compound; space group; system; theory; result; experiment
HInO2; Pmn21, orthorhombic; -; r2SCAN; "ρ_calc 6.12 g/cm^3; E_compound − E_competing phases -3 meV atom⁻¹; cohesive energy (E_coh) 4.18 eV/atom"; density 6.25 g/cm³ (X-ray density)
SeTeTi; P3m1, trigonal; -; r2SCAN; theoretical band gap 0.00 eV; -
BiNa2S4Sb; P2/m, monoclinic; -; r2SCAN; "ρ_calc 4.48 g/cm^3; E_compound − E_competing phases 34 meV atom⁻¹; cohesive energy (E_coh) 3.16 eV/atom"; -
HgNa2Sb2Sr; Pmc21, orthorhombic; temperature: 300; r2SCAN; "proportion of heat-carrying phonon scattering due to four-phonon interactions in an r2SCAN BTE calculation at 300 K 18 %; phonon MFP at 50% of cumulative κ_L at 300 K from the Boltzmann transport equation with r2SCAN 7.0 nm"; -
B2MoTi2; Cmmm, orthorhombic; -; r2SCAN; "ρ_calc 6.17 g/cm^3; E_compound − E_competing phases 56 meV atom⁻¹; cohesive energy (E_coh) 6.16 eV/atom; electronic DOS g(E_F) 0.72 per eV per atom"; -
LiS2Sb; C2/c, monoclinic; -; vdW-DF-cx; average volume per atom 19.9 Å^3/atom; -
Ca3NiN; Cmcm; -; r2SCAN; net magnetic moment μ 0.00 μB per atom; -
K3BAs2; C2/c; -; r2SCAN+rVV10; "ρ_calc 2.44 g/cm^3; cohesive energy (E_coh) 3.00 eV/atom"; density 2.464 g/cm³ (monoclinic, calculated from X-ray cell)
As4In2Mg3; P-43m, cubic; -; rev-vdW-DF2; E_form -0.23 eV/atom; -
F6MgTi; R-3, rhombohedral; -; r2SCAN; theoretical band gap 5.36 eV; -
AsBiO4; I41/amd, tetragonal; -; r2SCAN; "electron effective mass for density of states calculations 4.18 m_e; minimum directional electron effective mass 1.08 m_e; electron effective mass in the heaviest direction 2.20 m_e; vertical energy gap from the conduction band edge to the next band up 0.16 eV; hole density-of-states effective mass 3.40 m_e; smallest principal effective mass of holes 0.67 m_e"; -
F6MgNi; R-3, rhombohedral; -; r2SCAN+U; "ρ_calc 3.73 g/cm^3; E_compound − E_competing phases -45 meV atom⁻¹"; -
NiCrF6; R-3; -; r2SCAN+U; average volume per atom 11.7 Å^3/atom; -
AsHfI; P3m1, trigonal; -; HSE06; theoretical band gap 2.19 eV; -
CdI2-type GeI2; P-3m1, trigonal; -; r2SCAN+rVV10; "largest principal effective mass of holes 1.24 m_e; energy separation to the next band at the valence band maximum 1.06 eV; smallest splitting between the lowest and next conduction bands near the conduction band minimum 0.39 eV; minimum splitting between the top two valence bands near the VBM 0.88 eV; average in-plane m_e* 0.25 m_e"; -
LiSrIn; Pnma; -; PBE; "ρ_calc 4.08 g/cm^3; E_compound − E_competing phases 4 meV atom⁻¹; cohesive energy (E_coh) 2.17 eV/atom; electronic DOS g(E_F) 0.32 per eV per atom"; -